Relaxed structures from a DFT study of an O vacancy near the interface of nitrided SiO2 on the polar faces of 4H-SiC

They can include metastable forms and reference structures, such as a clean host or a free molecule. Learned potentials proposed many of the starting structures, and made any amorphous part.

A reaction's end (C83H4N13O61Si122, charge +1), relaxed in r2SCAN:
283
Lattice="11.0972 0 0 -0.4268 11.089 0 -0.4669 -0.38 26.8402" pbc="T T T"
C 7.989 0.711 0.556
C 2.032 2.07 0.723
C 3.292 7.295 0.697
C 0.213 7.956 0.691
C 10.135 2.948 0.804
C 6.344 6.522 0.757
N 5.009 1.384 0.929
C 1.219 5.066 0.868
N 8.379 8.793 0.89
N 5.41 9.572 0.869
N 2.454 10.257 0.944
N 10.548 10.979 0.901
N 7.099 3.613 0.976
N 4.198 4.291 0.975
N 9.255 5.831 1.008
Si 9.734 1.143 1.314
Si 5.032 7.859 1.284
Si 1.999 8.558 1.334
Si 10.05 9.296 1.298
Si 7.108 10.013 1.258
Si 1.581 0.331 1.364
Si 6.683 1.91 1.36
Si 3.763 2.596 1.368
Si 0.769 3.341 1.433
Si 8.781 4.143 1.436
Si 5.847 4.783 1.438
Si 2.949 5.521 1.429
Si 8.053 7.083 1.405
Si 4.144 10.764 1.365
Si -0.154 6.257 1.469
C 9.688 1.139 3.219
C 6.714 1.862 3.249
C 4.998 7.778 3.201
C 1.997 8.502 3.232
C 10.13 9.244 3.213
C 7.134 10.033 3.189
C 1.583 0.383 3.254
C 3.718 2.596 3.264
C 0.75 3.339 3.299
C 8.836 4.093 3.303
C 5.861 4.833 3.305
C 2.887 5.568 3.297
C -0.115 6.292 3.321
C 7.984 7.062 3.281
C 4.147 10.738 3.253
Si 8.842 10.491 3.847
Si 6.281 0.144 3.88
Si 3.292 0.874 3.893
Si 0.305 1.609 3.887
Si 8.412 2.358 3.892
Si 5.431 3.094 3.902
Si 2.459 3.833 3.915
Si 10.552 4.566 3.925
Si 7.561 5.333 3.923
Si 4.588 6.067 3.906
Si 1.596 6.791 3.908
Si 9.694 7.543 3.906
Si 6.704 8.302 3.86
Si 3.715 9.01 3.864
Si 0.727 9.743 3.874
C 6.281 0.14 5.784
C 3.296 0.875 5.79
C 0.305 1.609 5.781
C 8.417 2.353 5.787
C 5.437 3.096 5.793
C 2.453 3.837 5.801
C 10.553 4.571 5.806
C 7.562 5.327 5.806
C 4.585 6.066 5.796
C 1.593 6.793 5.801
C 9.693 7.539 5.795
C 6.7 8.285 5.772
C 3.716 9.006 5.775
C 0.732 9.739 5.775
C 8.841 10.482 5.757
Si 1.587 0.372 6.396
Si 9.695 1.112 6.392
Si 6.712 1.862 6.415
Si 3.733 2.602 6.41
Si 0.741 3.337 6.407
Si 8.838 4.086 6.405
Si 5.857 4.826 6.419
Si 2.881 5.565 6.413
Si -0.123 6.306 6.408
Si 7.984 7.052 6.415
Si 5 7.786 6.415
Si 2.013 8.515 6.418
Si 10.122 9.26 6.407
Si 7.134 10.001 6.403
Si 4.147 10.731 6.41
C 1.59 0.366 8.281
C 9.695 1.106 8.277
C 6.712 1.863 8.309
C 3.738 2.604 8.293
C 0.741 3.338 8.293
C 8.833 4.089 8.283
C 5.854 4.823 8.313
C 2.883 5.564 8.297
C -0.128 6.31 8.29
C 7.986 7.046 8.313
C 4.999 7.779 8.312
C 2.012 8.513 8.322
C 10.124 9.261 8.307
C 7.133 9.996 8.304
C 4.146 10.728 8.313
Si -0.112 -0.104 8.93
Si 7.992 0.63 8.933
Si 5.003 1.367 8.937
Si 2.04 2.081 8.885
Si 10.098 2.838 8.867
Si 7.136 3.593 8.934
Si 4.15 4.327 8.944
Si 1.169 5.095 8.887
Si 9.272 5.806 8.928
Si 6.278 6.548 8.942
Si 0.298 8.024 8.945
Si 8.417 8.773 8.936
Si 5.427 9.496 8.944
Si 2.436 10.237 8.948
Si 3.295 7.281 8.951
C 10.091 2.835 10.723
C -0.104 -0.098 10.843
C 7.994 0.633 10.837
C 4.998 1.366 10.839
C 2.05 2.07 10.752
C 7.142 3.597 10.835
C 1.17 5.105 10.754
C 9.275 5.8 10.837
C 6.281 6.544 10.845
C 8.419 8.778 10.838
C 4.152 4.328 10.859
C 3.287 7.271 10.866
C 0.287 8.018 10.863
C 5.422 9.485 10.853
C 2.431 10.231 10.867
Si 0.737 3.333 11.154
Si 9.714 1.142 11.438
Si 6.705 1.873 11.443
Si 8.868 4.062 11.436
Si 7.995 7.046 11.436
Si 1.595 0.397 11.493
Si 3.71 2.6 11.462
Si 5.869 4.82 11.478
Si 2.852 5.54 11.482
Si -0.117 6.275 11.475
Si 4.994 7.752 11.493
Si 1.996 8.498 11.478
Si 10.122 9.279 11.468
Si 7.128 10 11.459
Si 4.148 10.727 11.461
C 0.741 3.325 12.883
C 9.732 1.165 13.347
C 6.689 1.883 13.318
C 8.003 7.054 13.313
C 3.693 2.611 13.379
C 8.904 4.047 13.366
C 5.906 4.829 13.401
C 2.831 5.503 13.43
C -0.125 6.249 13.442
C 4.977 7.721 13.426
C 1.982 8.488 13.378
C 10.117 9.304 13.393
C 7.121 10.009 13.357
C 4.144 10.711 13.358
C 1.597 0.418 13.498
Si 0.361 1.839 13.907
Si 8.411 2.353 13.932
Si 2.219 3.736 13.896
Si -0.373 4.377 13.897
Si 7.66 5.323 13.924
Si 9.685 7.569 13.94
Si 3.704 8.986 13.934
Si 6.262 0.16 13.951
Si 3.341 0.887 14.008
Si 5.427 3.124 13.998
Si 1.572 6.733 14.045
Si 6.705 8.263 13.979
Si 0.726 9.748 14.036
Si 8.814 10.551 13.958
Si 4.557 5.96 14.061
C 0.736 3.312 15.207
H 6.726 8.252 15.463
O 3.642 0.955 15.635
O 8.404 2.173 15.574
O 7.94 5.446 15.551
O 3.515 8.94 15.576
O 8.594 10.712 15.621
N 6.31 0.399 15.7
O 4.536 5.673 15.705
N 9.523 7.758 15.684
N 5.379 3.096 15.764
N 1.623 6.811 15.847
N 0.748 9.434 15.81
Si 7.932 0.741 16.202
Si 5.059 1.455 16.3
H 0.719 3.28 16.298
Si 2.149 8.449 16.266
Si 8.936 6.328 16.451
Si -0.609 8.791 16.615
Si 4.999 4.486 16.74
O 10.328 5.493 16.769
Si 0.629 6.242 17.119
H 0.068 7.641 17.564
O 6.107 5.174 17.722
O 7.915 0.857 17.78
O 3.893 3.926 17.835
O 8.181 6.811 17.761
O 2.405 8.407 17.832
O 4.87 1.503 17.913
O 9.989 9.412 17.994
Si 6.832 6.361 18.54
O 1.129 5.791 18.592
Si 3.945 2.57 18.744
O 5.899 7.674 18.705
O 0.181 0.613 18.866
O 2.437 1.997 18.915
Si 7.583 0.318 19.258
O 5.918 10.351 19.286
Si 9.997 10.385 19.3
Si 2.383 8.887 19.366
O 2.014 10.453 19.363
Si 1.649 0.767 19.567
Si 5.464 8.847 19.741
O 8.477 10.598 19.677
O 7.406 5.829 19.944
O 3.864 8.751 19.965
O 10.098 6.216 20.084
Si 0.626 6.411 20.058
O 1.28 7.91 20.064
O 7.467 1.65 20.152
O 4.557 2.75 20.217
Si 8.771 5.497 20.748
O -0.421 9.833 20.678
O 8.906 3.87 20.812
O 6.16 8.507 21.145
O 1.385 0.91 21.169
Si 7.909 2.687 21.326
O 1.179 5.697 21.39
Si 5.105 2.6 21.731
O 6.525 3.381 21.825
Si 0.204 10.737 21.897
O 7.642 10.429 22.148
O 5.447 1.07 22.163
O 8.582 6.083 22.226
O 8.624 1.857 22.52
Si 6.621 9.23 22.503
O 10.534 0.129 22.842
O 3.984 3.118 22.752
O 1.278 9.956 22.816
Si 8.961 0.353 23.032
Si 1.293 5.8 23.008
O 5.362 9.841 23.303
O 2.347 6.941 23.441
O 7.362 8.148 23.394
O 1.837 4.382 23.519
Si 7.734 6.595 23.488
Si 5.296 0.262 23.563
O 6.399 5.698 23.663
O -0.1 6.139 23.734
O 3.735 0.243 23.888
Si 3.183 3.67 24.035
Si 2.054 10.378 24.187
O 8.585 0.008 24.581
O 4.598 7.324 24.677
O 6.131 0.922 24.8
O 4.195 4.691 24.772
Si 5.299 5.866 24.827
O 8.636 6.543 24.806
Si 3.003 7.533 24.791
O 2.588 9.068 24.936
O 1.516 0.143 25.148
O 2.642 2.55 25.065
Si 10.126 6.06 25.102
O -0.05 2.167 25.212
O 8.279 2.376 25.352
Si 7.593 0.886 25.535
O 9.988 4.478 25.46
Si 1.425 1.668 25.693
Si 9.741 2.921 25.829
O 2.538 6.707 26.116
O -0.285 7.155 26.119
O 6.13 5.869 26.205
H 0.797 4.689 26.618

A reaction's end (C83H4N13O61Si122, charge +1), relaxed in r2SCAN:
283
Lattice="11.0972 0 0 -0.4268 11.089 0 -0.4669 -0.38 26.8402" pbc="T T T"
C 7.991 0.716 0.556
C 2.033 2.075 0.729
C 3.292 7.299 0.707
C 0.212 7.962 0.702
C 10.137 2.952 0.808
C 6.347 6.524 0.763
N 5.011 1.387 0.931
C 1.221 5.07 0.871
N 8.382 8.797 0.893
N 5.412 9.575 0.871
N 2.456 10.26 0.949
N 10.55 10.982 0.904
N 7.102 3.616 0.979
N 4.201 4.294 0.978
N 9.257 5.834 1.012
Si 9.736 1.146 1.315
Si 5.035 7.862 1.287
Si 2 8.562 1.341
Si 10.052 9.301 1.305
Si 7.11 10.017 1.258
Si 1.583 0.335 1.365
Si 6.686 1.912 1.361
Si 3.766 2.599 1.371
Si 0.771 3.345 1.437
Si 8.783 4.145 1.439
Si 5.849 4.785 1.442
Si 2.951 5.523 1.433
Si 8.056 7.086 1.408
Si 4.146 10.767 1.367
Si -0.151 6.26 1.474
C 9.691 1.141 3.22
C 5.002 7.779 3.203
C 2 8.504 3.237
C 10.133 9.247 3.217
C 7.137 10.035 3.19
C 1.586 0.385 3.255
C 6.717 1.863 3.25
C 3.722 2.597 3.266
C 0.753 3.341 3.301
C 8.839 4.095 3.305
C 5.864 4.834 3.308
C 2.89 5.569 3.3
C -0.112 6.294 3.324
C 7.988 7.064 3.283
C 4.151 10.739 3.255
Si 8.845 10.493 3.849
Si 6.285 0.145 3.881
Si 3.296 0.874 3.893
Si 0.308 1.61 3.888
Si 8.415 2.359 3.892
Si 5.435 3.095 3.903
Si 2.462 3.834 3.916
Si 10.555 4.567 3.926
Si 7.565 5.335 3.924
Si 4.592 6.068 3.906
Si 1.6 6.792 3.91
Si 9.698 7.545 3.907
Si 6.708 8.304 3.861
Si 3.719 9.011 3.865
Si 0.73 9.745 3.876
C 6.286 0.139 5.785
C 3.3 0.874 5.79
C 0.309 1.608 5.781
C 8.422 2.352 5.787
C 5.443 3.095 5.793
C 2.458 3.835 5.801
C 10.559 4.571 5.806
C 7.568 5.327 5.806
C 4.591 6.065 5.795
C 1.598 6.792 5.801
C 9.698 7.539 5.796
C 6.705 8.285 5.772
C 3.722 9.005 5.775
C 0.736 9.738 5.776
C 8.845 10.482 5.758
Si 1.591 0.371 6.395
Si 9.699 1.111 6.393
Si 6.718 1.86 6.414
Si 3.738 2.599 6.407
Si 0.746 3.335 6.405
Si 8.843 4.085 6.404
Si 5.864 4.825 6.417
Si 2.887 5.564 6.41
Si -0.118 6.306 6.406
Si 7.989 7.052 6.414
Si 5.006 7.786 6.413
Si 2.018 8.515 6.416
Si 10.126 9.26 6.407
Si 7.139 10 6.404
Si 4.152 10.73 6.409
C 1.595 0.364 8.28
C 9.701 1.102 8.277
C 6.719 1.86 8.309
C 3.745 2.599 8.29
C 0.747 3.333 8.29
C 8.839 4.086 8.281
C 5.862 4.82 8.309
C 2.891 5.56 8.293
C -0.121 6.308 8.287
C 7.992 7.045 8.312
C 5.006 7.777 8.309
C 2.018 8.511 8.319
C 10.129 9.26 8.307
C 7.139 9.993 8.304
C 4.153 10.725 8.311
Si -0.106 -0.107 8.932
Si 7.999 0.627 8.934
Si 5.011 1.363 8.935
Si 2.046 2.076 8.883
Si 10.104 2.835 8.866
Si 7.144 3.59 8.931
Si 4.16 4.321 8.934
Si 1.175 5.09 8.879
Si 9.277 5.803 8.922
Si 6.285 6.544 8.938
Si 3.302 7.279 8.943
Si 0.303 8.023 8.941
Si 8.424 8.771 8.938
Si 5.434 9.494 8.943
Si 2.443 10.237 8.944
C 10.098 2.829 10.721
C 1.179 5.097 10.744
C -0.098 -0.102 10.846
C 8.001 0.629 10.839
C 5.007 1.36 10.838
C 2.058 2.062 10.75
C 7.152 3.592 10.832
C 4.166 4.315 10.844
C 9.281 5.796 10.829
C 6.289 6.539 10.841
C 8.427 8.774 10.841
C 3.296 7.267 10.856
C 0.294 8.018 10.857
C 5.43 9.48 10.851
C 2.439 10.231 10.862
Si 0.745 3.325 11.149
Si 9.72 1.137 11.444
Si 6.713 1.868 11.444
Si 8.878 4.058 11.434
Si 2.87 5.526 11.447
Si 8.003 7.042 11.434
Si 1.6 0.389 11.499
Si 3.718 2.591 11.457
Si 5.879 4.814 11.471
Si -0.112 6.271 11.455
Si 5.004 7.747 11.485
Si 2.004 8.502 11.461
Si 10.129 9.277 11.476
Si 7.135 9.996 11.463
Si 4.156 10.721 11.461
C 0.749 3.314 12.877
C 6.697 1.879 13.318
C 8.011 7.044 13.309
C 9.738 1.161 13.353
C 3.701 2.599 13.374
C 8.917 4.047 13.361
C 5.916 4.819 13.395
C 2.869 5.472 13.387
C -0.102 6.248 13.415
C 4.988 7.712 13.418
C 1.995 8.489 13.362
C 10.121 9.302 13.402
C 7.126 10.004 13.36
C 4.15 10.703 13.361
C 1.6 0.404 13.508
Si 0.366 1.833 13.912
Si 8.419 2.353 13.934
Si 2.227 3.718 13.888
Si -0.357 4.373 13.892
Si 7.667 5.313 13.921
Si 1.634 6.709 13.9
Si 9.683 7.572 13.946
Si 3.717 8.976 13.927
Si 6.268 0.157 13.957
Si 3.343 0.877 14.01
Si 5.432 3.117 13.997
Si 4.576 5.951 14.046
Si 6.716 8.258 13.978
Si 8.816 10.548 13.981
Si 0.718 9.737 14.074
C 0.746 3.315 15.203
O 7.915 5.423 15.548
H 0.566 7.146 15.475
H 6.732 8.239 15.461
O 3.637 0.949 15.636
O 8.395 2.192 15.574
O 3.53 8.893 15.573
O 8.565 10.731 15.625
N 6.302 0.41 15.701
O 4.491 5.67 15.691
N 9.547 7.722 15.681
N 5.366 3.103 15.763
N 1.502 6.816 15.784
N 0.748 9.4 15.847
Si 7.924 0.76 16.207
Si 5.051 1.46 16.302
H 0.734 3.307 16.293
Si 2.156 8.487 16.29
Si 8.901 6.312 16.455
Si 4.971 4.49 16.738
Si -0.492 8.562 16.793
O 10.263 5.471 16.872
Si 0.421 6.435 17.326
O 6.063 5.196 17.724
O 8.106 6.858 17.721
O 7.895 0.891 17.783
O 3.865 3.924 17.825
O 2.467 8.315 17.842
O 4.857 1.511 17.913
O 10.032 9.339 18.067
Si 6.79 6.389 18.536
Si 3.917 2.57 18.737
O 1.085 5.83 18.673
O 5.845 7.691 18.718
O 0.137 0.607 18.891
O 2.412 1.986 18.889
Si 7.576 0.329 19.255
O 1.973 10.433 19.257
O 5.896 10.378 19.283
Si 9.981 10.356 19.32
Si 2.382 8.882 19.362
Si 1.628 0.749 19.536
O 8.449 10.57 19.654
Si 5.449 8.879 19.752
O 7.392 5.863 19.932
O 3.85 8.804 19.999
O 10.072 6.279 20.137
Si 0.602 6.459 20.128
O 1.286 7.946 20.112
O 7.472 1.653 20.162
O 4.519 2.752 20.215
O -0.45 9.838 20.72
O 8.883 3.898 20.804
Si 8.744 5.526 20.756
O 6.17 8.539 21.144
O 1.433 0.874 21.15
Si 7.892 2.709 21.323
O 1.16 5.719 21.437
Si 5.08 2.618 21.725
O 6.5 3.402 21.803
Si 0.205 10.75 21.908
O 5.432 1.095 22.17
O 8.55 6.084 22.242
O 7.665 10.45 22.151
O 8.602 1.892 22.531
Si 6.636 9.258 22.503
O 10.548 0.205 22.839
O 3.964 3.146 22.75
O 1.259 9.959 22.844
Si 8.968 0.391 23.033
Si 1.28 5.818 23.05
O 5.374 9.866 23.3
O 7.362 8.169 23.398
Si 7.716 6.612 23.502
O 2.343 6.955 23.466
Si 5.292 0.28 23.566
O 1.818 4.398 23.56
O 6.378 5.719 23.668
O -0.118 6.166 23.756
O 3.731 0.247 23.892
Si 3.175 3.683 24.046
Si 2.05 10.387 24.201
O 8.592 0.032 24.58
O 4.594 7.34 24.709
O 6.13 0.937 24.805
O 4.186 4.703 24.785
Si 5.289 5.877 24.841
O 8.614 6.554 24.824
Si 2.999 7.548 24.813
O 2.588 9.083 24.958
O 2.647 2.552 25.072
Si 10.105 6.074 25.119
O 1.513 0.152 25.163
O -0.047 2.185 25.218
O 8.276 2.391 25.361
Si 7.593 0.898 25.536
O 9.979 4.489 25.469
Si 1.425 1.679 25.7
Si 9.74 2.932 25.834
O 2.526 6.716 26.13
O -0.296 7.167 26.131
O 6.13 5.866 26.213
H 0.797 4.695 26.621

A reaction's end (C83H4N13O61Si122, charge +1), relaxed in HSE06:
283
Lattice="11.0972 0 0 -0.4268 11.089 0 -0.4669 -0.38 26.8402" pbc="T T T"
C 7.993 0.709 0.57
C 2.037 2.071 0.739
C 3.294 7.298 0.708
C 0.209 7.951 0.698
C 10.136 2.946 0.826
C 6.341 6.523 0.767
C 1.219 5.066 0.888
N 8.378 8.793 0.913
N 5.41 9.572 0.894
N 10.549 10.976 0.922
N 5.012 1.383 0.953
N 7.101 3.613 0.997
N 4.2 4.29 0.999
N 9.252 5.829 1.032
N 2.456 10.255 0.966
Si 9.736 1.14 1.333
Si 5.032 7.86 1.308
Si 1.997 8.556 1.35
Si 10.05 9.294 1.317
Si 7.108 10.012 1.279
Si 1.583 0.33 1.381
Si 6.686 1.909 1.377
Si 3.767 2.595 1.389
Si 2.951 5.522 1.446
Si 8.05 7.082 1.423
Si 4.144 10.764 1.388
Si 0.771 3.34 1.45
Si 8.78 4.142 1.457
Si 5.848 4.783 1.457
Si -0.157 6.255 1.488
C 9.689 1.138 3.233
C 4.997 7.778 3.219
C 1.997 8.501 3.245
C 10.13 9.243 3.227
C 7.134 10.034 3.204
C 1.583 0.383 3.268
C 6.715 1.861 3.264
C 3.719 2.596 3.281
C 0.751 3.338 3.314
C 8.836 4.092 3.321
C 5.861 4.833 3.321
C 2.887 5.569 3.312
C -0.116 6.292 3.337
C 7.982 7.061 3.296
C 4.147 10.737 3.271
Si 6.281 0.144 3.893
Si 3.292 0.874 3.906
Si 0.305 1.608 3.899
Si 8.412 2.357 3.904
Si 5.432 3.094 3.913
Si 2.459 3.834 3.927
Si 10.552 4.565 3.936
Si 7.561 5.333 3.936
Si 4.588 6.068 3.919
Si 1.595 6.791 3.92
Si 9.693 7.543 3.917
Si 6.703 8.303 3.874
Si 3.714 9.009 3.877
Si 0.727 9.742 3.885
Si 8.843 10.49 3.859
C 6.28 0.14 5.793
C 3.295 0.875 5.799
C 0.305 1.609 5.789
C 8.417 2.353 5.796
C 5.438 3.096 5.801
C 2.452 3.837 5.809
C 10.553 4.571 5.814
C 7.562 5.327 5.815
C 4.585 6.066 5.805
C 1.592 6.793 5.809
C 9.691 7.54 5.803
C 6.699 8.286 5.781
C 3.715 9.006 5.784
C 0.731 9.738 5.782
C 8.841 10.482 5.764
Si 1.586 0.372 6.4
Si 9.694 1.111 6.397
Si 6.712 1.862 6.42
Si 3.733 2.602 6.414
Si 0.74 3.337 6.412
Si 8.837 4.086 6.41
Si 5.857 4.826 6.425
Si 2.881 5.566 6.418
Si -0.124 6.307 6.412
Si 7.982 7.053 6.421
Si 4.999 7.787 6.421
Si 2.012 8.515 6.424
Si 10.122 9.26 6.413
Si 7.133 10.001 6.409
Si 4.146 10.731 6.416
C 1.589 0.366 8.283
C 9.694 1.105 8.278
C 6.711 1.863 8.312
C 3.738 2.605 8.294
C 0.74 3.338 8.296
C 8.831 4.09 8.284
C 5.852 4.823 8.315
C 2.883 5.564 8.298
C -0.129 6.311 8.291
C 7.985 7.047 8.316
C 4.997 7.779 8.315
C 2.011 8.513 8.325
C 10.123 9.262 8.309
C 7.131 9.996 8.306
C 4.145 10.728 8.315
Si -0.113 -0.104 8.93
Si 7.991 0.63 8.932
Si 5.002 1.367 8.936
Si 2.04 2.08 8.882
Si 10.096 2.838 8.863
Si 7.135 3.594 8.933
Si 4.149 4.328 8.944
Si 1.168 5.097 8.884
Si 9.271 5.806 8.927
Si 6.276 6.548 8.942
Si 0.297 8.024 8.945
Si 8.416 8.774 8.935
Si 5.426 9.496 8.944
Si 2.435 10.237 8.949
Si 3.293 7.281 8.951
C 2.05 2.068 10.745
C 10.088 2.834 10.714
C 1.169 5.108 10.748
C -0.105 -0.097 10.838
C 7.992 0.634 10.832
C 4.996 1.367 10.834
C 7.141 3.598 10.83
C 9.274 5.8 10.832
C 6.279 6.545 10.842
C 8.417 8.779 10.833
C 5.42 9.484 10.849
C 4.151 4.329 10.855
C 3.285 7.271 10.862
C 0.285 8.018 10.859
C 2.428 10.231 10.864
Si 0.736 3.334 11.134
Si 9.712 1.142 11.43
Si 6.703 1.874 11.435
Si 8.867 4.062 11.428
Si 7.993 7.047 11.427
Si 1.594 0.398 11.487
Si 3.708 2.601 11.455
Si 5.867 4.821 11.472
Si 2.849 5.54 11.477
Si -0.118 6.275 11.468
Si 4.991 7.752 11.488
Si 1.993 8.497 11.471
Si 10.12 9.28 11.46
Si 7.125 10.001 11.45
Si 4.145 10.727 11.453
C 0.738 3.326 12.86
C 9.732 1.167 13.335
C 6.686 1.884 13.307
C 8.002 7.055 13.3
C 7.117 10.01 13.344
C 4.141 10.711 13.348
C 3.689 2.614 13.368
C 8.905 4.047 13.352
C 5.906 4.829 13.392
C 2.827 5.502 13.421
C -0.127 6.248 13.43
C 4.973 7.719 13.418
C 1.978 8.488 13.368
C 10.113 9.305 13.38
C 1.595 0.42 13.483
Si 6.259 0.163 13.937
Si 0.359 1.841 13.884
Si 8.409 2.352 13.917
Si 2.213 3.735 13.875
Si -0.374 4.376 13.877
Si 7.662 5.324 13.909
Si 9.684 7.569 13.925
Si 3.699 8.986 13.922
Si 8.809 10.553 13.943
Si 3.34 0.89 13.993
Si 5.423 3.124 13.987
Si 1.568 6.733 14.036
Si 6.704 8.264 13.964
Si 0.722 9.75 14.018
Si 4.554 5.957 14.051
C 0.732 3.31 15.176
H 6.729 8.254 15.446
O 7.952 5.448 15.531
O 3.644 0.959 15.616
O 8.403 2.171 15.557
O 3.506 8.942 15.562
O 8.587 10.713 15.602
N 6.307 0.405 15.682
O 4.531 5.663 15.693
N 9.524 7.759 15.669
N 5.375 3.098 15.751
N 1.617 6.817 15.835
N 0.741 9.438 15.786
Si 7.929 0.742 16.182
Si 2.137 8.456 16.244
Si 5.056 1.458 16.283
H 0.715 3.276 16.265
Si 8.942 6.327 16.433
Si -0.61 8.794 16.594
Si 5.001 4.484 16.731
O 10.334 5.498 16.753
Si 0.625 6.257 17.11
H 0.069 7.651 17.557
O 6.111 5.178 17.703
O 8.187 6.804 17.743
O 7.913 0.855 17.759
O 3.909 3.924 17.836
O 2.372 8.43 17.812
O 4.868 1.503 17.894
O 10.005 9.414 17.978
Si 6.844 6.353 18.528
O 1.12 5.801 18.583
Si 3.951 2.564 18.736
O 5.92 7.668 18.704
O 0.196 0.609 18.845
O 2.443 1.994 18.903
Si 7.593 0.313 19.236
O 5.935 10.341 19.265
Si 10.011 10.388 19.283
Si 2.382 8.889 19.351
O 2.023 10.455 19.381
Si 1.654 0.768 19.559
Si 5.471 8.845 19.725
O 8.49 10.602 19.652
O 7.423 5.816 19.925
O 3.871 8.742 19.92
O 7.475 1.638 20.137
O 10.105 6.206 20.093
Si 0.629 6.413 20.056
O 1.287 7.91 20.054
O 4.553 2.725 20.215
Si 8.777 5.482 20.743
O -0.413 9.849 20.668
O 8.908 3.856 20.801
O 6.14 8.522 21.143
O 1.375 0.927 21.155
Si 7.908 2.675 21.311
O 1.181 5.713 21.394
Si 5.106 2.591 21.727
O 6.524 3.371 21.8
Si 0.204 10.756 21.888
O 7.659 10.415 22.143
O 5.452 1.071 22.18
O 8.573 6.056 22.222
O 8.612 1.849 22.512
Si 6.628 9.229 22.496
O 10.533 0.141 22.832
O 3.995 3.118 22.752
O 1.279 9.989 22.814
Si 8.96 0.351 23.028
Si 1.294 5.796 23.012
O 5.388 9.847 23.313
O 7.368 8.133 23.367
O 1.85 4.376 23.496
Si 7.739 6.584 23.484
O 2.337 6.936 23.46
Si 5.309 0.261 23.577
O 6.405 5.695 23.685
O -0.092 6.117 23.755
O 3.751 0.231 23.904
Si 3.19 3.671 24.03
Si 2.055 10.387 24.189
O 8.585 0.011 24.576
O 4.59 7.324 24.668
O 6.141 0.918 24.816
O 4.194 4.695 24.768
Si 5.294 5.871 24.836
O 8.646 6.548 24.798
Si 2.999 7.536 24.801
O 2.568 9.066 24.93
O 2.643 2.561 25.068
Si 10.127 6.057 25.117
O 1.527 0.157 25.155
O -0.04 2.182 25.238
O 8.293 2.367 25.371
Si 7.602 0.881 25.545
O 9.978 4.481 25.49
Si 1.435 1.677 25.706
Si 9.746 2.922 25.852
O 2.557 6.726 26.14
O -0.295 7.148 26.144
O 6.101 5.884 26.225
H 0.79 4.689 26.639
